Simulation summary

Compound; Case; Theory; Remark; Quadrupole coupling C_Q of ¹⁷O [MHz]; Field-gradient asymmetry η
low-density non-crystalline InGaZnO4 (mass density 5.53 g/cm³); "O atom (bonded to 1 In, 2 Ga and 1 Zn; 3.40 Å from the defect) at an O vacancy (charge +2; the missing O was bonded to 2 In, 1 Ga and 1 Zn; nearest metals Ga at 2.2 Å, In at 2.3 Å, In at 2.6 Å, Zn at 3.7 Å and Zn at 3.7 Å)"; r2SCAN; "such values missed their lab check; a learned potential made the glass; includes a lasting rearrangement of the glass"; -3.89; 0.80